Compound, Space group, System, Method, Result
CdInGaO4, #8, "neutral vacant In site (6-fold site), 28-atom cell, chemical potentials of the pure elements", PBEsol, defect formation energy 7.55 eV
CaScAu4, -, "film with its surfaces parallel to the (110) planes, around 10 angstroms thick, outermost gold swapped out for copper", HSE06, work function φ 3.23 eV